crystal	case	theory	remark	Ca site-projected magnetic moment inside the PAW augmentation sphere, defect charge +1 [μ_B]	Ca site-projected magnetic moment inside the PAW augmentation sphere, defect charge 0 [μ_B]
3C-CSi	point defect Ca_C	r²SCAN	the spin is unsure	0.13	0.13